LiCdInTe3 [P1, No. 1] by HSE => computed band gap Eg 1.77 eV
BaSbO2Cl(100) surface [Cmcm, No. 63], 5.8 Å film by HSE => computed band gap Eg 3.33 eV
Cr3Pd2 [I4/mmm], (110) surface, 5.9 Å film by LDA (remark: doubtful) => computed band gap Eg 0.00 eV
CaHgO2(11-20) surface [P63/mmc, No. 194], 7.1 Å film by HISS => computed band gap Eg 4.52 eV